DFT results

Within r2SCAN + SOC, tetragonal KNaAgPS₄ in I4̄ is found to have a valence-band spin splitting Δv of 2 meV, a valence-band spin-splitting coefficient α of 0.06 eV Å and a spin splitting of the conduction band of 1 meV. Within r2SCAN + SOC, Ba2SrMoO6 in P21/c is found to have a valence-band spin splitting Δv of 0.00 meV, a valence-band spin-splitting coefficient α of 0.00 eV Å, a spin splitting of the conduction band of 0.00 meV and a spin-splitting coefficient α for conduction electrons of 0.00 eV Å. Within r2SCAN + SOC, triclinic C₅H₁₇N₂NaO₁₁P₂ in P1̄ is found to have a valence-band spin splitting Δv of 0.00 meV, a valence-band spin-splitting coefficient α of 0.00 eV Å, a spin splitting of the conduction band of 0.00 meV and a spin-splitting coefficient α for conduction electrons of 0.00 eV Å. CaF2 in Pnma was studied in r2SCAN + SOC, where its valence-band spin splitting Δv equals 0.00 meV, its valence-band spin-splitting coefficient α equals 0.00 eV Å, its spin splitting of the conduction band equals 0.00 meV and its spin-splitting coefficient α for conduction electrons equals 0.00 eV Å. Within r2SCAN + SOC, orthorhombic Ba₅In₂Sb₆ (barium indium antimonide) in Pbam is found to have a valence-band spin splitting Δv of 0.00 meV, a valence-band spin-splitting coefficient α of 0.00 eV Å, a spin splitting of the conduction band of 0.00 meV and a spin-splitting coefficient α for conduction electrons of 0.00 eV Å. Within r2SCAN + SOC, Na3SrB5O10 in P-1 is found to have a valence-band spin splitting Δv of 0.00 meV, a valence-band spin-splitting coefficient α of 0.00 eV Å, a spin splitting of the conduction band of 0.00 meV and a spin-splitting coefficient α for conduction electrons of 0.00 eV Å. Within r2SCAN + SOC, C10H7NO2 in P-1 is found to have a valence-band spin splitting Δv of 0.00 meV, a valence-band spin-splitting coefficient α of 0.00 eV Å, a spin splitting of the conduction band of 0.00 meV and a spin-splitting coefficient α for conduction electrons of 0.00 eV Å. Within r2SCAN + SOC, cubic Fr₂KYF₆ (francium potassium yttrium fluoride) in Fm3̄m is found to have a valence-band spin splitting Δv of 0.00 meV, a valence-band spin-splitting coefficient α of 0.00 eV Å, a spin splitting of the conduction band of 0.00 meV and a spin-splitting coefficient α for conduction electrons of 0.00 eV Å. Within r2SCAN + SOC, trigonal CsLiZrBr₆ (cesium lithium zirconium bromide) in P3̄1c is found to have a valence-band spin splitting Δv of 0.00 meV, a valence-band spin-splitting coefficient α of 0.00 eV Å, a spin splitting of the conduction band of 0.00 meV and a spin-splitting coefficient α for conduction electrons of 0.00 eV Å. KIF in I4/mmm was studied in r2SCAN + SOC, where its valence-band spin splitting Δv equals 0.00 meV, its valence-band spin-splitting coefficient α equals 0.00 eV Å, its spin splitting of the conduction band equals 0.00 meV and its spin-splitting coefficient α for conduction electrons equals 0.00 eV Å. Within r2SCAN + SOC, monoclinic Ba₂LaBiO₆ (barium lanthanum bismuth oxide) in P2₁/c is found to have a valence-band spin splitting Δv of 0.00 meV, a valence-band spin-splitting coefficient α of 0.00 eV Å, a spin splitting of the conduction band of 0.00 meV and a spin-splitting coefficient α for conduction electrons of 0.00 eV Å. rhombohedral PbIn₂SnCl₆ (lead indium tin chloride) in R3 was studied in r2SCAN + SOC, where its valence-band spin splitting Δv equals 0.00 meV and its spin splitting of the conduction band equals 210 meV. Within r2SCAN + SOC, Li4ZrF8 in Pnma is found to have a valence-band spin splitting Δv of 0.00 meV, a valence-band spin-splitting coefficient α of 0.00 eV Å, a spin splitting of the conduction band of 0.00 meV and a spin-splitting coefficient α for conduction electrons of 0.00 eV Å. triclinic MgSb₂F₁₂ in P1̄ was studied in r2SCAN + SOC, where its valence-band spin splitting Δv equals 0.00 meV, its valence-band spin-splitting coefficient α equals 0.00 eV Å, its spin splitting of the conduction band equals 0.00 meV and its spin-splitting coefficient α for conduction electrons equals 0.00 eV Å. Within r2SCAN + SOC, trigonal NaAsTeO₆ in P3̄1c is found to have a valence-band spin splitting Δv of 0.00 meV, a valence-band spin-splitting coefficient α of 0.00 eV Å, a spin splitting of the conduction band of 0.00 meV and a spin-splitting coefficient α for conduction electrons of 0.00 eV Å. Within r2SCAN + SOC, C16H18Cl2N2OZn in P-1 is found to have a valence-band spin splitting Δv of 0.00 meV, a valence-band spin-splitting coefficient α of 0.00 eV Å, a spin splitting of the conduction band of 0.00 meV and a spin-splitting coefficient α for conduction electrons of 0.00 eV Å. Within r2SCAN + SOC, CuPtRhS4 in Imma is found to have a valence-band spin splitting Δv of 0.00 meV, a valence-band spin-splitting coefficient α of 0.00 eV Å, a spin splitting of the conduction band of 0.00 meV and a spin-splitting coefficient α for conduction electrons of 0.00 eV Å. Within r2SCAN + SOC, monoclinic Sr₂NiF₈ (strontium nickel fluoride) in C2/m is found to have a valence-band spin splitting Δv of 0.00 meV, a valence-band spin-splitting coefficient α of 0.00 eV Å, a spin splitting of the conduction band of 0.00 meV and a spin-splitting coefficient α for conduction electrons of 0.00 eV Å. Within r2SCAN + SOC, monoclinic Na₂C₃O₂ in C2/c is found to have a valence-band spin splitting Δv of 0.00 meV, a valence-band spin-splitting coefficient α of 0.00 eV Å, a spin splitting of the conduction band of 0.00 meV and a spin-splitting coefficient α for conduction electrons of 0.00 eV Å. monoclinic K₅InMo₄O₁₆ (potassium indium molybdenum oxide) in C2/c was studied in r2SCAN + SOC, where its valence-band spin splitting Δv equals 0.00 meV, its valence-band spin-splitting coefficient α equals 0.00 eV Å, its spin splitting of the conduction band equals 0.00 meV and its spin-splitting coefficient α for conduction electrons equals 0.00 eV Å. Sr2CaBiN in P4/mmm was studied in r2SCAN + SOC, where its valence-band spin splitting Δv equals 0.00 meV, its valence-band spin-splitting coefficient α equals 0.00 eV Å, its spin splitting of the conduction band equals 0.00 meV and its spin-splitting coefficient α for conduction electrons equals 0.00 eV Å. Within r2SCAN + SOC, monoclinic Bi(AsF₆)F₂ in P2₁/m is found to have a valence-band spin splitting Δv of 0.00 meV, a valence-band spin-splitting coefficient α of 0.00 eV Å, a spin splitting of the conduction band of 0.00 meV and a spin-splitting coefficient α for conduction electrons of 0.00 eV Å. Within r2SCAN + SOC, triclinic C₁₆H₁₁ClN₂OS₂ in P1̄ is found to have a valence-band spin splitting Δv of 0.00 meV, a valence-band spin-splitting coefficient α of 0.00 eV Å, a spin splitting of the conduction band of 0.00 meV and a spin-splitting coefficient α for conduction electrons of 0.00 eV Å. Within r2SCAN + SOC, triclinic C₁₈H₂₀N₄O₈ in P1̄ is found to have a valence-band spin splitting Δv of 0.00 meV, a valence-band spin-splitting coefficient α of 0.00 eV Å, a spin splitting of the conduction band of 0.00 meV and a spin-splitting coefficient α for conduction electrons of 0.00 eV Å.